Simulation summary

SrYRh2In4 (Amm2) / r²SCAN / reflection dip wavelength λ_dip 540 nm / reflectivity at the dip 46 %
La2GeSi3 (Imm2) / r²SCAN / per-atom electron population of the occupied Ge(4p) states 2.8 / centroid of the occupied Ge 4p PDOS (EF = 0) -3.70 eV / per-atom electron population of the occupied Si(3p) states 2.7 / centroid of the occupied Si 3p PDOS (EF = 0) -3.76 eV
C5H3N3OS (C2/c) / r2SCAN+rVV10 shifted to the HSE06 gap / zero-frequency electronic refractive index 1.92 / ε∞ 3.69 / real refractive index (589 nm) 2.01 / Δn(λ → ∞) 0.675 / 589 nm birefringence 0.800 / constringence 13
HfZr3Co2 (Fmm2) / r²SCAN (remark: metallic, and in good metals electrons carry most of the heat) / K/μ 3.48 / compressional wave velocity 4.30 km/s / S-wave velocity VS 1.96 km/s / average sound velocity 2.21 km/s / θ_Debye 249 K / minimum lattice thermal conductivity κ_min 0.65 W m⁻¹ K⁻¹
BaNi6Ga12 (R-3m) / r²SCAN / atomic volume 16 Å³/atom
KBaSbO4 (I4mm) / r²SCAN / slope of Eg versus pressure 71.3 meV/GPa / calculated volume deformation potential of the band gap aV -6.84 eV / calculated derivative of the smallest direct gap with respect to ln V -7.17 eV / bulk modulus B 96.0 GPa
YPtSn4 (Cmcm) / r²SCAN / unscreened free-carrier plasma energy ħω_p 4.53 eV / minimum unscreened ħω_p over polarizations 2.10 eV / energy of the lowest-lying plasmon 13.75 eV / Q_LSP (−ε′/ε″) at 633 nm 0.23 / percentage of solar radiation absorbed by an opaque slab 35 % / visible light transmittance of a 10 nm film 17 %
Ta3C2 (R-3m) / r²SCAN / σ_abs/V for a small spherical nanoparticle in water at λ = 400–700 nm 14 μm²/μm³ / σ_abs/V for a small spherical nanoparticle in water at λ = 700–1350 nm 5.6 μm²/μm³